| Compound | Space group | System | Functional | Result |
|---|---|---|---|---|
| Zn5Hg3S3Se5 | No. 156 | - | r2SCANh | calculated maximum gap around the Fermi energy 0.943 eV; calculated occupied-unoccupied gap 0.943 eV |
| NbTiSi4 | No. 12 | substitutional W impurity at the Nb site, W doping level: 16.7% | DFT-r2SCAN | average DOS within approximately ±0.4 eV of the Fermi level 0.392 states/eV per atom |